RPBE on rescaled r2SCAN geometries run on tetragonal MoSi₂ (space group No. 139), free-standing (110) slab, 1.81 nm thick,, 8 layers of atoms, upper face decorated with ordered nitrogen adatoms (5.6 nm⁻²), J ∥ [11̄0], T = 300 K (remark: not checked against measurements) finished: G_ball/W (ΔEF = -0.2 eV) = 3.48 G₀/nm, G_ball/W (ΔEF = -0.1 eV) = 3.68 G₀/nm, G_ball/W (ΔEF = +0.1 eV) = 5.89 G₀/nm, G_ball/W (ΔEF = +0.2 eV) = 5.98 G₀/nm
PBEsol on rescaled r2SCAN geometries run on cubic Ir (space group No. 225), free-standing (111) slab, 1.11 nm thick,, 5 layers of atoms, upper face decorated with ordered fluorine adatoms (7.8 nm⁻²), J ∥ [12̄1], T = 300 K (remark: not checked against measurements) finished: G_ball/W (ΔEF = -0.2 eV) = 21.9 G₀/nm, G_ball/W (ΔEF = -0.1 eV) = 23.3 G₀/nm, G_ball/W (ΔEF = +0.1 eV) = 20.1 G₀/nm, G_ball/W (ΔEF = +0.2 eV) = 20.9 G₀/nm
PBEsol + non-self-consistent spin-orbit coupling on rescaled r2SCAN geometries run on cubic W (space group No. 229), free-standing (111) slab, 3.02 nm thick,, [12̄1] transport, 33 ML slab, 300 K (remark: not checked against measurements) finished: G_ball/W (ΔEF = -0.2 eV) = 16.7 G₀/nm, G_ball/W (ΔEF = -0.1 eV) = 14.4 G₀/nm, G_ball/W (ΔEF = +0.1 eV) = 13.5 G₀/nm, G_ball/W (ΔEF = +0.2 eV) = 15.0 G₀/nm
r2SCAN meta-GGA run on hexagonal MoP (space group No. 187), free-standing (112̄0) slab, 0.65 nm thick,, [0001] transport, 4 ML slab, 300 K (remark: not checked against measurements) finished: ballistic conductance normalised to width = 4.86 G₀/nm, ballistic conductance per unit area = 0.582 ×10¹⁵ S/m², ballistic conductance per area normalized to the bulk value = 0.792, fraction of bulk conductivity at the same constant scattering time = 0.395
r2SCAN meta-GGA run on cubic Mo (space group No. 229), free-standing (111) slab, 1.82 nm thick,, [12̄1] transport, 20 ML slab, 300 K (remark: not checked against measurements) finished: ballistic conductance normalised to width = 9.17 G₀/nm, ballistic conductance per unit area = 0.390 ×10¹⁵ S/m², ballistic conductance per area normalized to the bulk value = 0.327, fraction of bulk conductivity at the same constant scattering time = 0.139
RPBE on rescaled r2SCAN geometries run on Cu (space group Fm-3m), free-standing 2.27 nm thick (111) film, 11 atomic layers, 300 K, current along [1-21] (remark: not checked against measurements) finished: G_ball/W (ΔEF = -0.2 eV) = 30.7 G₀/nm, G_ball/W (ΔEF = -0.1 eV) = 31.0 G₀/nm, G_ball/W (ΔEF = +0.1 eV) = 31.8 G₀/nm, G_ball/W (ΔEF = +0.2 eV) = 31.6 G₀/nm
PBEsol on rescaled r2SCAN geometries run on cubic NiAl (space group No. 221), free-standing (110) slab, 3.04 nm thick,, 15 layers of atoms, upper face decorated with ordered hydrogen adatoms (8.6 nm⁻²), J ∥ [11̄0], T = 300 K (remark: not checked against measurements) finished: ballistic conductance normalised to width = 28.2 G₀/nm, ballistic conductance per unit area = 0.720 ×10¹⁵ S/m², ballistic conductance per area normalized to the bulk value = 0.698, fraction of bulk conductivity at the same constant scattering time = 0.565, ballistic conductance relative to the clean film along the same crystal direction = 0.793
PBEsol on rescaled r2SCAN geometries run on cubic RuAl (space group No. 221), free-standing (110) slab, 1.9 nm thick,, 9 layers of atoms, upper face decorated with ordered nitrogen adatoms (7.9 nm⁻²), J ∥ [001], T = 300 K (remark: not checked against measurements) finished: ballistic conductance normalised to width = 25.8 G₀/nm, ballistic conductance per unit area = 1.05 ×10¹⁵ S/m², ballistic conductance per area normalized to the bulk value = 0.823, fraction of bulk conductivity at the same constant scattering time = 0.550
PBEsol + non-self-consistent spin-orbit coupling on rescaled r2SCAN geometries run on cubic PtAl (space group No. 198), free-standing (100) slab, 0.98 nm thick,, thickness: 8 atomic layers, termination on both faces: Al/Pt cut 0.92 Å above the next Al/Pt layer, temperature: 300 K, current direction: less conductive in-plane <100> (remark: not checked against measurements) finished: ballistic conductance normalised to width = 4.68 G₀/nm, ballistic conductance per unit area = 0.372 ×10¹⁵ S/m², ballistic conductance per area normalized to the bulk value = 1.88, fraction of bulk conductivity at the same constant scattering time = 1.62
r2SCAN meta-GGA run on NiSi (space group Pnma), free-standing 0.84 nm thick (001) film, 12 atomic layers, both faces Si-terminated and cut 0.59 Å above the next Ni layer, with 5.9 F atoms/nm² adsorbed in an ordered layer on the top face, 300 K, current along [100] (remark: not checked against measurements) finished: G_ball/W (ΔEF = -0.2 eV) = 4.51 G₀/nm, G_ball/W (ΔEF = -0.1 eV) = 4.81 G₀/nm, G_ball/W (ΔEF = +0.1 eV) = 3.74 G₀/nm, G_ball/W (ΔEF = +0.2 eV) = 3.86 G₀/nm
RPBE on rescaled r2SCAN geometries run on tetragonal TiAl (space group No. 123), free-standing (110) slab, 0.7 nm thick,, indices of the four-atom cell, 5 atomic layers, both faces Al-terminated, 300 K, current along [1-10] (remark: not checked against measurements; functionals differ widely on its moments) finished: G_ball/W (ΔEF = -0.2 eV) = 6.54 G₀/nm, G_ball/W (ΔEF = -0.1 eV) = 6.89 G₀/nm, G_ball/W (ΔEF = +0.1 eV) = 9.05 G₀/nm, G_ball/W (ΔEF = +0.2 eV) = 9.28 G₀/nm
PBEsol + non-self-consistent spin-orbit coupling on rescaled r2SCAN geometries run on cubic IrAl (space group No. 221), free-standing (110) slab, 0.64 nm thick,, 3 layers of atoms, upper face decorated with ordered nitrogen adatoms (7.9 nm⁻²), J ∥ [001], T = 300 K (remark: not checked against measurements) finished: G_ball/W (ΔEF = -0.2 eV) = 7.67 G₀/nm, G_ball/W (ΔEF = -0.1 eV) = 6.95 G₀/nm, G_ball/W (ΔEF = +0.1 eV) = 6.85 G₀/nm, G_ball/W (ΔEF = +0.2 eV) = 6.24 G₀/nm
RPBE on rescaled r2SCAN geometries run on cubic CoSi₂ (space group No. 225), free-standing (100) slab, 1.24 nm thick,, 9 atomic layers, Si-terminated on both sides, T = 300 K, transport along [001] (remark: not checked against measurements) finished: G_ball/W (ΔEF = -0.2 eV) = 15.0 G₀/nm, G_ball/W (ΔEF = -0.1 eV) = 15.4 G₀/nm, G_ball/W (ΔEF = +0.1 eV) = 13.9 G₀/nm, G_ball/W (ΔEF = +0.2 eV) = 12.3 G₀/nm
RPBE on rescaled r2SCAN geometries run on Rh (space group Fm-3m), free-standing 0.67 nm thick (110) film, 5 atomic layers, with 9.8 F atoms/nm² adsorbed in an ordered layer on the top face, 300 K, current along [001] (remark: not checked against measurements; functionals differ widely on its moments) finished: ballistic conductance normalised to width = 8.47 G₀/nm, ballistic conductance per unit area = 0.964 ×10¹⁵ S/m², ballistic conductance per area normalized to the bulk value = 0.414, fraction of bulk conductivity at the same constant scattering time = 0.166, ballistic conductance relative to the clean film along the same crystal direction = 0.621
PBEsol + non-self-consistent spin-orbit coupling on rescaled r2SCAN geometries run on tetragonal NbAs (space group No. 109), free-standing (001) slab, 1.18 nm thick,, 8 atomic layers thick, inequivalent surfaces, Nb-terminated top covered by an ordered oxygen overlayer at 8.3 atoms nm⁻², T = 300 K, current ∥ the more conductive in-plane ⟨100⟩ axis (remark: not checked against measurements) finished: ballistic conductance normalised to width = 5.32 G₀/nm, ballistic conductance per unit area = 0.353 ×10¹⁵ S/m², ballistic conductance per area normalized to the bulk value = 7.60, fraction of bulk conductivity at the same constant scattering time = 7.65
RPBE on rescaled r2SCAN geometries run on cubic RhAl (space group No. 221), free-standing (110) slab, 0.63 nm thick,, [11̄0] transport, 3 ML slab, 300 K (remark: not checked against measurements) finished: ballistic conductance normalised to width = 5.47 G₀/nm, ballistic conductance per unit area = 0.662 ×10¹⁵ S/m², ballistic conductance per area normalized to the bulk value = 1.58, fraction of bulk conductivity at the same constant scattering time = 1.15
RPBE on rescaled r2SCAN geometries run on orthorhombic TiSi₂ (space group No. 70), free-standing (001) slab, 1.7 nm thick,, axes a, b, c in increasing length, film of 8 atomic layers with an ordered O adsorbate layer of 5.1 atoms per nm² on top, conduction along [100] at 300 K (remark: not checked against measurements) finished: ballistic conductance normalised to width = 11.1 G₀/nm, ballistic conductance per unit area = 0.498 ×10¹⁵ S/m², ballistic conductance per area normalized to the bulk value = 0.753, fraction of bulk conductivity at the same constant scattering time = 0.511, ballistic conductance relative to the clean film along the same crystal direction = 0.935
r2SCAN meta-GGA run on cubic Al₃Sc (space group No. 221), free-standing (100) slab, 1.02 nm thick,, 5-atomic-layer slab, Al termination on both surfaces, ordered H overlayer adsorbed on the upper one at a coverage of 6 atoms/nm², 300 K, current ∥ [011] (remark: not checked against measurements) finished: ballistic conductance normalised to width = 7.57 G₀/nm, ballistic conductance per unit area = 0.574 ×10¹⁵ S/m², ballistic conductance per area normalized to the bulk value = 1.00, fraction of bulk conductivity at the same constant scattering time = 0.811, ballistic conductance relative to the clean film along the same crystal direction = 1.09
RPBE on rescaled r2SCAN geometries run on cubic Ag (space group No. 225), free-standing (110) slab, 1.74 nm thick,, [11̄0] transport, 12 ML slab, 300 K (remark: not checked against measurements) finished: ballistic conductance normalised to width = 19.9 G₀/nm, ballistic conductance per unit area = 0.865 ×10¹⁵ S/m², ballistic conductance per area normalized to the bulk value = 0.999, fraction of bulk conductivity at the same constant scattering time = 0.952
PBEsol + non-self-consistent spin-orbit coupling on rescaled r2SCAN geometries run on cubic RuSi (space group No. 221), free-standing (111) slab, 1.77 nm thick,, 21 atomic layers, Si-terminated on both sides, T = 300 K, transport along [101̄] (remark: not checked against measurements) finished: ballistic conductance normalised to width = 9.22 G₀/nm, ballistic conductance per unit area = 0.405 ×10¹⁵ S/m², ballistic conductance per area normalized to the bulk value = 0.940, fraction of bulk conductivity at the same constant scattering time = 0.692